{"formula": "gas-phase reaction WOI4 → WOI3 + I", "xc": "a collision-limit estimate on ωB97M-V//PBE0-D3(BJ) with Lindemann falloff", "remark": "not checked against measurements; unsure, as CCSD(T) disagrees", "log10 of an upper bound on the rate constant in s⁻¹ (300 °C, in 100 Pa of N2)": 5.0}
{"formula": "gas-phase reaction SiF2(CH3)2 → SiF2(CH2)(CH3) + H", "xc": "a collision-limit estimate on ωB97M(2)//PBE0-D3(BJ) with Lindemann falloff", "remark": "not checked against measurements", "log10 of an upper bound on the rate constant in s⁻¹ (300 °C, in 100 Pa of N2)": -21.8}
{"formula": "gas-phase reaction MoO2Br2 → MoOBr2 + O", "xc": "a collision-limit estimate on PBE0-D3(BJ) with Lindemann falloff", "remark": "not checked against measurements", "log10 of an upper bound on the rate constant in s⁻¹ (300 °C, in 100 Pa of N2)": -34.3}
{"formula": "gas-phase reaction AlCl2F → AlClF + Cl", "xc": "a collision-limit estimate on ωB97M-V//PBE0-D3(BJ) with Lindemann falloff", "remark": "not checked against measurements", "log10 of an upper bound on the rate constant in s⁻¹ (300 °C, in 100 Pa of N2)": -30.7}
{"formula": "gas-phase reaction Rh(C2H4)2Cp → Rh(C2H4)2 + Cp", "xc": "a collision-limit estimate on ωB97M(2)//PBE0-D3(BJ) with Lindemann falloff", "remark": "not checked against measurements; far from the other functionals", "log10 of an upper bound on the rate constant in s⁻¹ (300 °C, in 100 Pa of N2)": -15.2}
{"formula": "gas-phase reaction Ir(cod)Cp → Ir(cod) + Cp", "case": "cod: 1,5-cyclooctadiene", "xc": "a collision-limit estimate on ωB97M(2)//PBE0-D3(BJ) with Lindemann falloff", "remark": "not checked against measurements", "log10 of an upper bound on the rate constant in s⁻¹ (300 °C, in 100 Pa of N2)": -26.1}
{"formula": "gas-phase reaction SiCl3OC(CH3)(CHC(CH3)(O)) → SiCl3OC(CH3)(CHC(CH2)(O)) + H", "xc": "a collision-limit estimate on ωB97M(2)//PBE0-D3(BJ) with Lindemann falloff", "remark": "not checked against measurements", "log10 of an upper bound on the rate constant in s⁻¹ (300 °C, in 100 Pa of N2)": -19.0}
{"formula": "the gas-phase reaction Ru(MeCp)2 → Ru(MeCp) + MeCp", "xc": "a collision-limit estimate on CCSD(T)//PBE0-D3(BJ) with Lindemann falloff", "remark": "not checked against measurements", "log10 of an upper bound on the rate constant in s⁻¹ (300 °C, in 100 Pa of N2)": -33.2}
{"formula": "gas-phase reaction Ru(PhEt)(chd) → Ru(PhEt) + chd", "case": "PhEt: ethylbenzene, chd: 1,3-cyclohexadiene", "xc": "a collision-limit estimate on PBE0-D3(BJ) with Lindemann falloff", "remark": "not checked against measurements; the products need a change of spin", "log10 of an upper bound on the rate constant in s⁻¹ (300 °C, in 100 Pa of N2)": -10.5}
{"formula": "gas-phase reaction Cu(acac)2 → Cu(acac) + acac", "case": "acac: acetylacetonate", "xc": "a collision-limit estimate on ωB97M-V//PBE0-D3(BJ) with Lindemann falloff", "remark": "not checked against measurements", "log10 of an upper bound on the rate constant in s⁻¹ (300 °C, in 100 Pa of N2)": -6.1}
{"formula": "the gas-phase reaction Co(CO)3(NO) → Co(CO)2(NO) + CO", "xc": "a collision-limit estimate on PBE0-D3(BJ) with Lindemann falloff", "remark": "not checked against measurements", "log10 of an upper bound on the rate constant in s⁻¹ (300 °C, in 100 Pa of N2)": 3.2}
{"formula": "gas-phase reaction Co(iPr-dad)2 → Co(CH3CH(CH3)NCHCHNCHCH3)(iPr-dad) + CH3", "case": "iPr-dad: 1,4-diisopropyl-1,4-diazabutadiene", "xc": "a collision-limit estimate on PBE0-D3(BJ) with Lindemann falloff", "remark": "not checked against measurements", "log10 of an upper bound on the rate constant in s⁻¹ (300 °C, in 100 Pa of N2)": 0.3}
{"formula": "the gas-phase reaction MoOCl4 → MoOCl3 + Cl", "xc": "a collision-limit estimate on r2SCAN-D4//PBE0-D3(BJ) with Lindemann falloff", "remark": "not checked against measurements", "log10 of an upper bound on the rate constant in s⁻¹ (300 °C, in 100 Pa of N2)": -4.3}
{"formula": "gas-phase reaction Ru(tmm)(CO)3 → Ru(CO)3 + tmm", "case": "tmm: trimethylenemethane", "xc": "a collision-limit estimate on PBE0-D3(BJ) with Lindemann falloff", "remark": "not checked against measurements; a species has a lower, rearranged form; the products need a change of spin", "log10 of an upper bound on the rate constant in s⁻¹ (300 °C, in 100 Pa of N2)": -17.0}
{"formula": "gas-phase reaction AlH2I → AlH2 + I", "xc": "a collision-limit estimate on CCSD(T)//PBE0-D3(BJ) with Lindemann falloff", "remark": "not checked against measurements", "log10 of an upper bound on the rate constant in s⁻¹ (300 °C, in 100 Pa of N2)": -19.8}
{"formula": "the gas-phase reaction Al(EtCp)I2 → AlI2 + EtCp", "xc": "a collision-limit estimate on PBE0-D3(BJ) with Lindemann falloff", "remark": "not checked against measurements", "log10 of an upper bound on the rate constant in s⁻¹ (300 °C, in 100 Pa of N2)": -8.4}
{"formula": "gas-phase reaction Hhfac → CF3C(OH)CHCO + CF3", "case": "Hhfac: hexafluoroacetylacetone (enol), hfac: hexafluoroacetylacetonate", "xc": "a collision-limit estimate on ωB97M(2)//PBE0-D3(BJ) with Lindemann falloff", "remark": "not checked against measurements", "log10 of an upper bound on the rate constant in s⁻¹ (300 °C, in 100 Pa of N2)": -13.7}
{"formula": "gas-phase reaction (CH3)3CNH2 → CH3C(CH3)CH3 + NH2", "xc": "a collision-limit estimate on CCSD(T)//PBE0-D3(BJ) with Lindemann falloff", "remark": "not checked against measurements", "log10 of an upper bound on the rate constant in s⁻¹ (300 °C, in 100 Pa of N2)": -12.9}
{"formula": "gas-phase reaction cyclo[C(CH2)CHCHCHCH] → cyclo[C(CH2)CHCCHCH] + H", "xc": "a collision-limit estimate on PBE0-D3(BJ) with Lindemann falloff", "remark": "not checked against measurements", "log10 of an upper bound on the rate constant in s⁻¹ (300 °C, in 100 Pa of N2)": -25.8}
{"formula": "gas-phase reaction CoO → Co + O", "xc": "a collision-limit estimate on PBE0-D3(BJ) with Lindemann falloff", "remark": "not checked against measurements", "log10 of an upper bound on the rate constant in s⁻¹ (300 °C, in 100 Pa of N2)": -25.5}
{"formula": "gas-phase reaction RuOF4 → RuF4 + O", "xc": "a collision-limit estimate on ωB97M(2)//PBE0-D3(BJ) with Lindemann falloff", "remark": "not checked against measurements; the products need a change of spin", "log10 of an upper bound on the rate constant in s⁻¹ (300 °C, in 100 Pa of N2)": -17.0}
{"formula": "gas-phase reaction Al(N(CH3)2)2(iPr-amd) → Al(N(CH3)2)(iPr-amd) + N(CH3)2", "case": "iPr-amd: N,N'-diisopropylacetamidinate", "xc": "a collision-limit estimate on ωB97M(2)//PBE0-D3(BJ) with Lindemann falloff", "remark": "not checked against measurements", "log10 of an upper bound on the rate constant in s⁻¹ (300 °C, in 100 Pa of N2)": -16.1}
{"formula": "gas-phase reaction Hf(N(CH3)2)4 → Hf(N(CH3)2)3(CH3N) + CH3", "xc": "a collision-limit estimate on ωB97M-V//PBE0-D3(BJ) with Lindemann falloff", "remark": "not checked against measurements", "log10 of an upper bound on the rate constant in s⁻¹ (300 °C, in 100 Pa of N2)": -12.3}
{"formula": "gas-phase reaction (CH3)2NNH2 → CH3NNH2 + CH3", "xc": "a collision-limit estimate on PBE0-D3(BJ) with Lindemann falloff", "remark": "not checked against measurements", "log10 of an upper bound on the rate constant in s⁻¹ (300 °C, in 100 Pa of N2)": -4.6}
{"formula": "the gas-phase reaction Ti(CH3)Cl3 → TiCl3 + CH3", "xc": "a collision-limit estimate on ωB97M(2)//PBE0-D3(BJ) with Lindemann falloff", "remark": "not checked against measurements", "log10 of an upper bound on the rate constant in s⁻¹ (300 °C, in 100 Pa of N2)": -3.1}
{"formula": "gas-phase reaction TaBr5 → TaBr4 + Br", "xc": "a collision-limit estimate on CCSD(T)//PBE0-D3(BJ) with Lindemann falloff", "remark": "not checked against measurements", "log10 of an upper bound on the rate constant in s⁻¹ (300 °C, in 100 Pa of N2)": -7.7}
{"formula": "the gas-phase reaction cyclo[C(CH2)CHCHCHCH] → cyclo[C(CH)CHCHCHCH] + H", "xc": "a collision-limit estimate on r2SCAN-D4//PBE0-D3(BJ) with Lindemann falloff", "remark": "not checked against measurements", "log10 of an upper bound on the rate constant in s⁻¹ (300 °C, in 100 Pa of N2)": -23.5}
{"formula": "gas-phase reaction Al(CH3CH(CH3)O)(CH3)2 → Al(CH3)2 + CH3CH(CH3)O", "xc": "a collision-limit estimate on ωB97M-V//PBE0-D3(BJ) with Lindemann falloff", "remark": "not checked against measurements", "log10 of an upper bound on the rate constant in s⁻¹ (300 °C, in 100 Pa of N2)": -26.3}
{"formula": "gas-phase reaction Al(MeCp)(CH3)2 → AlH(CH3)2 + cyclo[C(CH2)CHCHCHCH]", "xc": "transition-state theory on PBE0-D3(BJ) with Lindemann falloff", "remark": "the same calculation in ωB97M-V missed its lab check on main-group rates; the saddle lies below the separated products; a bond opens before this saddle, over an unknown barrier", "log10 of an upper bound on the rate constant in s⁻¹ (300 °C, in 100 Pa of N2)": -3.9}
{"formula": "gas-phase reaction TaCl4 → TaCl3 + Cl", "xc": "a collision-limit estimate on ωB97M-V//PBE0-D3(BJ) with Lindemann falloff", "remark": "not checked against measurements; spin-contaminated; a ground state's spin is unsure", "log10 of an upper bound on the rate constant in s⁻¹ (300 °C, in 100 Pa of N2)": -21.8}
{"formula": "gas-phase reaction Ti(N(CH3)2)2Cl2 → Ti(N(CH3)2)Cl2 + N(CH3)2", "xc": "a collision-limit estimate on r2SCAN-D4//PBE0-D3(BJ) with Lindemann falloff", "remark": "not checked against measurements", "log10 of an upper bound on the rate constant in s⁻¹ (300 °C, in 100 Pa of N2)": -8.9}
{"formula": "the gas-phase reaction cyclo[CH(CH2CH3)CH2CH2CH2CH2] → cyclo[CH(CH2)CH2CH2CH2CH2] + CH3", "xc": "a collision-limit estimate on ωB97M(2)//PBE0-D3(BJ) with Lindemann falloff", "remark": "not checked against measurements", "log10 of an upper bound on the rate constant in s⁻¹ (300 °C, in 100 Pa of N2)": -15.2}